Simulation summary

[MS-B86bl] Nb1 Ru2 V1(110) surface in P4/mmm, 8.2 Å film: density of states within about 0.2 eV of the Fermi level = 1.005 states/eV per atom
[BEEF-vdW] Ge2 Ni3 Si1 Ti3(10-10) surface in P-62m, 5.3 Å film: density of states within about 0.2 eV of the Fermi level = 1.260 states/eV per atom
[hybrid DFT (HSE06)] Ag1 In2 Sr1(11-20) surface in R-3m, 9.3 Å film: density of states within about 0.2 eV of the Fermi level = 0.394 states/eV per atom
[TM] Ag1 In3 Pt2 Y3(10-10) surface in P-62m, 13.3 Å film: density of states within about 0.2 eV of the Fermi level = 0.653 states/eV per atom
[hybrid DFT (HSE06)] Cu2 Hf1 Sc3 in P4/mmm: density of states within about 0.2 eV of the Fermi level = 0.663 states/eV per atom
[DFT-PBEsol] Ge4 Hf1 Sc1 in Amm2: density of states within about 0.2 eV of the Fermi level = 0.284 states/eV per atom
[DFT (r2SCAN)] Ru2Co2NiAl5 in R-3m, (11-20) surface, 6.1 Å film: density of states within about 0.2 eV of the Fermi level = 0.628 states/eV per atom
[DFT-PBEsol] HfPdSb in Pnma, (010) surface, 6.5 Å film: density of states within about 0.2 eV of the Fermi level = 0.520 states/eV per atom
[mTASK] As2 La1 Pd2 Sr1(11-20) surface in P-3m1, 8.6 Å film: density of states within about 0.2 eV of the Fermi level = 0.616 states/eV per atom
[r²SCAN+rVV10] ReB2-type RuB2 in P6_3/mmc: density of states within about 0.2 eV of the Fermi level = 0.355 states/eV per atom
[N12] Cu1 Ge1 Sr1 in P6_3/mmc: density of states within about 0.2 eV of the Fermi level = 0.773 states/eV per atom
[DFT-PBEsol] In2 Mg5 Sr1 in Immm (remark: doubtful: it relaxed to a cell whose proportions differ from the given one's by over 8%): density of states within about 0.2 eV of the Fermi level = 0.386 states/eV per atom
[DFT (LDA)] Cu1 Ni1 Sn2(11-20) surface in P-3m1, 8.0 Å film: density of states within about 0.2 eV of the Fermi level = 0.657 states/eV per atom
[DFT (r2SCAN)] Y2IrSi2 in C2/m: density of states within about 0.2 eV of the Fermi level = 0.592 states/eV per atom
[DFT (LDA)] Ni3 Si1(100) surface in I4/mmm, 3.5 Å film: density of states within about 0.2 eV of the Fermi level = 0.887 states/eV per atom
[r²SCAN+SOC] In3 Se4(110) surface in C2/m, 3.8 Å film (remark: doubtful: a missing or small moment may come from starting with too little spin, or none): density of states within about 0.2 eV of the Fermi level = 0.796 states/eV per atom
[DFT (r2SCAN)] Al2 O1 Sc6(111) surface in Fm-3m, 10.1 Å film: density of states within about 0.2 eV of the Fermi level = 1.181 states/eV per atom
[DFT (r2SCAN)] As2 In5 Sb3(11-20) surface in R-3m, 6.1 Å film: density of states within about 0.2 eV of the Fermi level = 0.491 states/eV per atom
[HSEsol] Ca3 In3 Pt2(10-10) surface in P-62m, 6.4 Å film (remark: doubtful): density of states within about 0.2 eV of the Fermi level = 0.611 states/eV per atom
[WC+SOC] Al1 B6 Hf2, (10-10)-oriented slab, about 9 Å thick ({11-20} on the underlying hexagonal axes), with Nb for the outermost Hf: density of states within about 0.2 eV of the Fermi level = 0.326 states/eV per atom
[DFT (r2SCAN)] BaAg, (010) film, about 10 Å thick: density of states within about 0.2 eV of the Fermi level = 0.677 states/eV per atom
[DFT-PBEsol] Ir(11-20) surface in R-3m, 10.8 Å film: density of states within about 0.2 eV of the Fermi level = 1.182 states/eV per atom
[r²SCAN+SOC] Hf1 In4 Pd5(110) surface in P4/mmm, 7.0 Å film (remark: doubtful): density of states within about 0.2 eV of the Fermi level = 0.524 states/eV per atom
[hybrid DFT (HSE06)] Ag1 Ba1 Si1, (11-20)-oriented slab, about 11 Å thick (on the ordered crystal's own axes), with Zn for the outermost Ag: density of states within about 0.2 eV of the Fermi level = 0.333 states/eV per atom
[r²SCAN+SOC] Al4 Ta2 Zr1(101) surface in I4/mmm, 8.4 Å film: density of states within about 0.2 eV of the Fermi level = 0.635 states/eV per atom
[OFR2] RhPt, (10-11) film, about 9 Å thick ({533} on the underlying cubic axes), with Ag for the outermost Pt: density of states within about 0.2 eV of the Fermi level = 1.585 states/eV per atom
[DFT (r2SCAN)] Co2 Se2 Tl1 in I4/mmm (remark: doubtful: it relaxed to a cell whose proportions differ from the given one's by over 8%): density of states within about 0.2 eV of the Fermi level = 0.516 states/eV per atom, spin polarisation near the Fermi level = -41.12 %, largest spin moment on one atom = 2.152 μB [experiment: ordered moment 0.46 μB (for Co, incommensurate helical structure, moments in ab-plane, neutron diffraction)]
[DFT-PBEsol] Ni1 Rh3(100) surface in I4/mmm, 7.4 Å film: density of states within about 0.2 eV of the Fermi level = 1.988 states/eV per atom, largest spin moment on one atom = 0.001 μB
[HISS] V3C in Pnma, (010) surface, 6.5 Å film: density of states within about 0.2 eV of the Fermi level = 0.447 states/eV per atom
[r²SCAN+D3(BJ)] Ba1 Ge1 Pd1(001) surface in P2_13, 6.7 Å film: density of states within about 0.2 eV of the Fermi level = 0.524 states/eV per atom
[hybrid DFT (HSE06)] Ni1 Ru4 V3(100) surface in I4/mmm, 6.3 Å film: density of states within about 0.2 eV of the Fermi level = 0.759 states/eV per atom
[optB86b-vdW] Ni1 Pt3 W1, (010)-oriented slab, about 14 Å thick (on the ordered crystal's own axes), with Au for the outermost Pt: density of states within about 0.2 eV of the Fermi level = 0.835 states/eV per atom